Simulation summary

With r2SCAN+rVV10, we obtain for MnGeF8 [C2/m] a magnetization M of 0.00 Bohr magnetons per atom.
With r2SCAN, we obtain for F5 In1 Mg1 [C2/c] a magnetization M of 0.00 Bohr magnetons per atom.
Calculations on C3 Nb1 Zr2 [C2/m] with r2SCAN yield a magnetization M of 0.00 Bohr magnetons per atom.
Calculations on In1 N3 Sr3 [P63/m] with r2SCAN yield a magnetization M of 0.00 Bohr magnetons per atom.